Simulation summary

tetragonal FePd(001)/cubic TiN(100)
functional: r2SCAN+rVV10
work of separation W$_{sep}$: 2.44 J/m^2
shortest interatomic distance across the interface: 1.97 Å
contact potential V$_c$: 1.68 eV

tetragonal KrF$_2$(112) on top of cubic CsCl(100)
functional: r2SCAN+rVV10 with HSE06 band edges
VBM of KrF$_2$ relative to CsCl: -2.31 eV
CBM of KrF$_2$ relative to CsCl: -4.26 eV